Calculated properties

LAK on r2SCAN geometries run on a-InGaZnO4, O atom (of those within 4 Å) whose 1s level changes most at an O vacancy (charge +2) (remark: such values missed their lab check; a learned potential made the glass; some sites include a lasting rearrangement of the glass) finished: size of the quadrupole coupling C_Q of ¹⁷O (mean over the 9 sites where it's bonded to 2 In, 1 Ga and 1 Zn) = 2.74 MHz, absolute value of C_Q(¹⁷O), averaged over the 6 sites with 3 In + 1 Ga coordination = 2.79 MHz, absolute value of C_Q(¹⁷O), averaged over the 4 sites with 3 In + 1 Zn coordination = 2.39 MHz, absolute value of C_Q(¹⁷O), averaged over the 6 sites with 1 In + 2 Ga coordination = 5.23 MHz, size of the quadrupole coupling C_Q of ¹⁷O (mean over the 6 sites where it's bonded to 1 In, 1 Ga and 1 Zn) = 5.00 MHz, size of the quadrupole coupling C_Q of ¹⁷O (mean over the 9 sites where it's bonded to 1 In, 1 Ga and 2 Zn) = 2.61 MHz